Computed values

[PBEsol on HSE06 geometries] wurtzite AlN (P63mc), C on N's site next to a vacancy of N, charge +3, spin 1/2, about Cs symmetry, nucleus: Al with 3 N at 1.87 to 1.88 Å and 1 C at 2.08 Å, 2.08 Å from the atom with the most spin, mean of 2 alike: quadrupole coupling eQVzz/h of ²⁷Al = 7.90 MHz, net spin on the atom (in its Voronoi cell) = 0.046 electrons
[HSE06 hybrid DFT] sapphire (Al2O3), fluorine-for-oxygen substitution (FO), charge 0, spin 1/2, about C2 symmetry, nucleus: Al with 5 O at 1.82 to 2.02 Å, with the most spin, mean of 2 alike (remark: this charge is never the stable one): quadrupole coupling eQVzz/h of ²⁷Al = -5.07 MHz, field-gradient asymmetry η = 0.28, net spin on the atom (in its Voronoi cell) = 0.212 electrons, net s spin on the atom (in its PAW sphere) = 0.061 electrons, net p spin on the atom (in its PAW sphere) = 0.051 electrons, net d spin on the atom (in its PAW sphere) = 0.015 electrons
[PBEsol on HSE06 geometries] InGaZnO4 (P2/m), Al on Zn's site next to a vacancy of In, Ga and Zn ordered in rows, charge -1, spin 1/2, on the In site with 6 O at a mean 2.19 Å, about Cs symmetry, nucleus: Al with 4 O at 1.75 to 1.84 Å, part of the defect, 5.74 Å from the atom with the most spin: quadrupole coupling eQVzz/h of ²⁷Al = -2.27 MHz, net spin on the atom (in its Voronoi cell) = 0.000 electrons